{"formula": "CdInLi2", "sg": "Fm-3m, #225", "case": "at 2 GPa", "xc": "PBEsol", "density of states within about 0.2 eV of the Fermi energy [states/eV per atom]": 0.267, "VRH shear modulus G [GPa]": 27.11, "aggregate Young's modulus Y (VRH) [GPa]": 68.03, "single-crystal elastic constant C11 [GPa]": 60.85, "single-crystal elastic constant C12 [GPa]": 38.92, "single-crystal elastic constant C44 [GPa]": 48.88}
{"formula": "cubic AlPt3", "case": "-1.6% (001) biaxial strain", "xc": "PBEsol", "density of states within about 0.2 eV of the Fermi energy [states/eV per atom]": 0.657, "Fermi-surface average of vF [10⁵ m/s]": 3.917, "ΔE vs. the undeformed cell [meV per atom]": 9.030, "mean in-plane stress σ∥ (positive = tensile) [GPa]": -6.191}
{"formula": "Zr2Hf3Si4N", "sg": "R3m, #160", "xc": "PBE", "density of states within about 0.2 eV of the Fermi energy [states/eV per atom]": 0.440}
{"formula": "Ni3Pt2Fe3", "sg": "Pmmm, #47", "xc": "PBEsol", "density of states within about 0.2 eV of the Fermi energy [states/eV per atom]": 0.713, "spin polarization ratio near the Fermi energy [%]": -41.89, "maximum spin magnetic moment on a single atom [Bohr magnetons]": 2.846}
{"formula": "TaW6Mo", "sg": "R-3m", "xc": "LAK", "density of states within about 0.2 eV of the Fermi energy [states/eV per atom]": 0.318}
{"formula": "FeNi3", "sg": "R-3m, #166", "case": "under biaxial strain of +3% in the (0001) plane, other dimensions fixed", "xc": "PBEsol", "density of states within about 0.2 eV of the Fermi energy [states/eV per atom]": 1.273, "Fermi-surface average of vF [10⁵ m/s]": 2.555, "spin polarization ratio near the Fermi energy [%]": -71.85, "maximum spin magnetic moment on a single atom [Bohr magnetons]": 2.572, "ΔE vs. the undeformed cell [meV per atom]": 26.60, "mean in-plane stress σ∥ (positive = tensile) [GPa]": 12.69, "expt.": "unstrained Fe0.25Ni0.75 (Pm-3m): ordered moment = 3.1 μB (single crystal, for Fe, 300 K, atomically ordered, neutron scattering)"}
{"formula": "ordered Sn0.75Si0.25", "sg": "P3m1, #156", "xc": "PBE+D3", "density of states within about 0.2 eV of the Fermi energy [states/eV per atom]": 0.084}
{"formula": "PbInPt5", "sg": "P4/mmm, #123", "xc": "r²SCAN", "density of states within about 0.2 eV of the Fermi energy [states/eV per atom]": 0.415}
{"formula": "MoW4Nb3", "sg": "Cmm2, #35", "case": "under biaxial strain of +2% in the (001) plane, other dimensions fixed", "xc": "vdW-DF", "density of states within about 0.2 eV of the Fermi energy [states/eV per atom]": 0.681, "ΔE vs. the undeformed cell [meV per atom]": 21.82, "mean in-plane stress σ∥ (positive = tensile) [GPa]": 9.553}
{"formula": "Sb4As3I3", "sg": "Cm, #8", "xc": "r²SCAN", "density of states within about 0.2 eV of the Fermi energy [states/eV per atom]": 0.118}
{"formula": "GeTeSe4", "sg": "Cmmm, #65", "case": "at 1.5 GPa", "xc": "PBE", "density of states within about 0.2 eV of the Fermi energy [states/eV per atom]": 0.607}
{"formula": "NbRuSr2O6", "sg": "I4/m, #87", "xc": "r²SCAN", "density of states within about 0.2 eV of the Fermi energy [states/eV per atom]": 0.319, "spin polarization ratio near the Fermi energy [%]": -99.91, "maximum spin magnetic moment on a single atom [Bohr magnetons]": 0.824}
{"formula": "Ba2LiOsO6", "sg": "Fm-3m", "case": "+1.5% biaxial strain in the (111) plane", "xc": "PW91", "density of states within about 0.2 eV of the Fermi energy [states/eV per atom]": 0.527}
{"formula": "Sn2Cu3Ni3", "sg": "Pmm2, #25", "xc": "PBE", "density of states within about 0.2 eV of the Fermi energy [states/eV per atom]": 0.547}
{"formula": "ordered PtSi0.25Ge0.75", "sg": "Pm, #6", "case": "+0.5% (100) biaxial strain", "xc": "PBEsol", "density of states within about 0.2 eV of the Fermi energy [states/eV per atom]": 0.248, "ΔE vs. the undeformed cell [meV per atom]": 0.508, "mean in-plane stress σ∥ (positive = tensile) [GPa]": 1.112}
{"formula": "PtRhTa6", "sg": "P4/mmm, #123", "case": "cell parameters taken from W6RhPt", "xc": "r²SCAN", "density of states within about 0.2 eV of the Fermi energy [states/eV per atom]": 0.923}
{"formula": "Pt5Ba", "sg": "P6/mmm, #191", "case": "under biaxial strain of -1.5% in the (0001) plane, other dimensions fixed", "xc": "LAK", "density of states within about 0.2 eV of the Fermi energy [states/eV per atom]": 0.588, "ΔE vs. the undeformed cell [meV per atom]": 8.585, "mean in-plane stress σ∥ (positive = tensile) [GPa]": -4.312}
{"formula": "Ag2H2PCl", "sg": "Amm2, #38", "xc": "PBE+D3", "density of states within about 0.2 eV of the Fermi energy [states/eV per atom]": 0.068}
{"formula": "cobalt aluminide", "sg": "Pm-3m, #221", "case": "cell parameters taken from RuAl", "xc": "LAK", "density of states within about 0.2 eV of the Fermi energy [states/eV per atom]": 0.709, "Fermi-surface average of vF [10⁵ m/s]": 4.274, "maximum spin magnetic moment on a single atom [Bohr magnetons]": 0.960}
{"formula": "CdCuO2", "sg": "R3m", "xc": "PBE", "density of states within about 0.2 eV of the Fermi energy [states/eV per atom]": 0.808, "Fermi-surface average of vF [10⁵ m/s]": 1.810, "spin polarization ratio near the Fermi energy [%]": -34.59, "maximum spin magnetic moment on a single atom [Bohr magnetons]": 0.294}
{"formula": "NbHfCo4Si4", "sg": "Cmmm, #65", "case": "+1.6% (010) biaxial strain", "xc": "LDA", "density of states within about 0.2 eV of the Fermi energy [states/eV per atom]": 0.549, "ΔE vs. the undeformed cell [meV per atom]": 7.689, "mean in-plane stress σ∥ (positive = tensile) [GPa]": 5.846}
{"formula": "FePt2Ni", "sg": "P4/mmm", "xc": "revPBE", "density of states within about 0.2 eV of the Fermi energy [states/eV per atom]": 0.793, "Fermi-surface average of vF [10⁵ m/s]": 3.733, "spin polarization ratio near the Fermi energy [%]": -53.57, "maximum spin magnetic moment on a single atom [Bohr magnetons]": 3.183}
{"formula": "AlAuCl4", "sg": "R-3m, #166", "xc": "r²SCAN", "density of states within about 0.2 eV of the Fermi energy [states/eV per atom]": 0.893}
{"formula": "hexagonal WC", "sg": "P-6m2", "case": "-3% biaxial strain in the (0001) plane, other dimensions held", "xc": "r²SCAN", "density of states within about 0.2 eV of the Fermi energy [states/eV per atom]": 0.139}